Simulation summary

According to r²SCAN, the (100) surface of Zr2NbSi2 (P4/mbm) has a work function of 3.90 eV.

According to r²SCAN, Al1 La3 Mn1 S7 (P6₃, #173) has a volume of 23.0 Å³/atom.

At the r2SCAN+U, at the ground state's structure level, Al1 F1 O4 Sr3 (I4/mcm, #140) shows an estimated depth of Ce³⁺'s 5d level below the conduction band of 1.20 eV.

According to r²SCAN, η2-CuAl (C2/m) (slab: large) has an adsorption energy of Cl by r2SCAN of -1.64 eV.

At the r²SCAN level, alpha-NbO(PO₄) shows a magnetic moment of 0.00 μB/atom.

According to r²SCAN, a (1 0 0) slab of O10 Ru1 Sn2 Sr4 (P2₁/c, #14) (remark: on (100), O next to Sr, H to O) has an energy of H2O's fragments side by side in r2SCAN of -1.36 eV.

According to PBEsol, Mo5OsGaSi (P4mm) has a magnetic moment of 0.00 μB/atom.

At the r2SCAN+rVV10 level, Nb6 Se13 Ti1 (Pm, #6) shows a formation energy of -1.03 eV/atom.